Within PBEsol, the (110) surface plane of La-Zn-Al compound LaZnAl (C2/m) (3.9 Å film) is found to have a N(E) within ~0.2 eV of E$_{F}$ of 1.314 states/eV per atom.
Within SCAN, calcium niobium oxide (Ca$_{3}$Nb$_{2}$O$_{8}$) (C2/m) is found to have an orientationally averaged effective hole mass (harmonic average) of 2.527 m₀.
Zr5C3Sn2 (C2/m) was studied in LDA, where its N(E) within ~0.4 eV of E$_{F}$ equals 0.302 states/eV per atom.
Within HSE06, neutral $\mathrm{V_{O}}$ (2-fold site) in K$_{2}$Pb$_{2}$Ge$_{2}$O$_{7}$ (P$\bar{3}$) (26-atom cell) is found to have a theoretical widest band gap in the vicinity of the Fermi level of 4.020 eV and a theoretical energy gap between occupied and unoccupied states of 4.020 eV.
Within PBEsol, Ga substituting for B in AlB2-type VB2 (P6/mmm) (1 in 16) is found to have a substitutional energy of 4.24 eV.
Within PBEsol, triclinic Cs2ThH2S4(110) (P-1, no. 2) (13.1-Å-thick slab) is found to have a conduction band minimum below the vacuum level of 2.26 eV.
Within HSE06+D3, TaO2I (Cmcm) is found to have a mean atomic volume of 19.3 Å³/atom.
the Sr-Al compound SrAl (Cmcm) was studied in optB88-vdW, where its N(E) within ~0.4 eV of E$_{F}$ equals 0.739 states/eV per atom.
Within r2SCAN+rVV10, titanium nickel platinum germanide (Ti$_{4}$NiPt$_{3}$Ge$_{4}$) (P$\bar{4}$3m) is found to have a mean atomic volume of 16.8 Å³/atom.
Within HSE06, neutral $\mathrm{V_{Ca}}$ in Ca-La-Rh compound CaLaRh$_{2}$ (P4/mmm) (32-atom cell) is found to have a N(E) within ~0.4 eV of E$_{F}$ of 0.339 states/eV per atom.
ZnCdTaN3 (C2/m) was studied in r2SCAN, where its highest Γ-point phonon frequency of the simulation cell equals 690.8 cm^-1.
Within r2SCAN, the (010) surface plane of ruthenium iridium oxide (RuIrO$_{4}$) (Cmmm) (6.3 Å film) is found to have a work function of 6.09 eV.
Neutral $\mathrm{V_{Sb}}$ (site 1 of 4) in Ge$_{2}$Sb$_{4}$STe$_{7}$ (Pm) (28-atom cell, from the pure elements) was studied in vdW-DF-C09 (remark: doubtful: it includes the strain energy of another functional's geometry), where its defect formation energy equals 1.64 eV.
Within LAK, Sn substituting for Si (site 2 of 2) in WTiSi2C4 (P3m1) (25% Sn) is found to have a N(E) within ~0.4 eV of E$_{F}$ of 0.277 states/eV per atom.
Within HISS+SOC, the (100) surface of CaGa2SiN4 (I-42m) (9.8 Å film) is found to have a theoretical bandgap energy of 2.10 eV.
Neutral $\mathrm{C_{i}}$ in Y-Au-Ag compound Y$_{3}$Au$_{2}$Ag$_{3}$ (P31m) (24-atom cell, from the pure elements) was studied in WC (remark: doubtful: it includes the strain energy of another functional's geometry), where its defect formation energy equals 1.68 eV.
YSc3Cu4 (P4/mmm) was studied in TM, where its N(E) within ~0.4 eV of E$_{F}$ equals 0.799 states/eV per atom.
Br substituting for O (6-fold site) in SrCu2O3 (Cmmm) (1 in 18) was studied in LDA+U, where its N(E) within ~0.4 eV of E$_{F}$ equals 0.313 states/eV per atom.
The (100) surface of Al5P3As2 (C2) (13.2 Å film) was studied in LDA, where its conduction band minimum below the vacuum level equals 4.90 eV.
Within PET-OMAD-S (machine-learned potential), Zr$_{4}$Pd$_{4}$In$_{2}$BiSb (I$\bar{4}$) is found to have a formation energy of -0.68 eV per atom.
A neutral Rh vacancy (4-fold site) in MnRh6SiAs3 (P-6m2) (33-atom cell, from the pure elements) was studied in MACE-MPA-0 (machine-learned potential), where its defect formation energy equals 1.38 eV.
Sc4TeSe5 (C2) was studied in OFR2 (remark: doubtful: it includes the strain energy of another functional's geometry), where its formation energy equals -1.70 eV per atom.
Within BLYP, $\mathrm{Pb_{Au}}$ (site 2 of 2) in thallium gold oxide (TlAu$_{3}$O$_{6}$) (C2/m) (1 in 9) is found to have a total magnetic moment per cell of 0.997 μB and a largest single-site spin moment (m$_{max}$) of 0.176 μB.
Within LDA, a neutral Ga vacancy (site 1 of 3) in InGa3N4 (R3m) (32-atom cell) (remark: doubtful: the moment doesn't fit the electron count, so bands are partly filled on this k-mesh) is found to have a total magnetic moment per cell of 2.744 μB and a largest single-site spin moment (m$_{max}$) of 0.627 μB.